DFT results

With B3LYP-D4/C-PCM with 12 explicit outer waters, we obtain for aqueous-phase [Zn(C3H3NS)(H2O)5]2+ (octahedral, singlet, ligand bound by 1 ring N; ligand, in any protonation state: thiazole) an average Zn–N(ring) bond length of 2.116 Å, an average Zn–OH₂ bond length of 2.161 Å, a number of H-bonds donated to outer-shell waters of 10 and a number of hydrogen bonds accepted from outer-sphere water molecules of 4.